DFT results

| Compound | Case | Functional | Remark | max. recoil energy (target F atoms) [eV] |
|---|---|---|---|---|
| fluorinated monoclinic HfO2(-111), with 18.3 F per nm² | one impact of a neutral 50 eV Ar atom, incident along the normal, on a line that passes 1.88 Å from F 1.8 Å above the top and 1.18 Å from F 1.2 Å above the top, slab at 0 K | r2SCAN molecular dynamics | one trajectory, not a mean | 13.94 |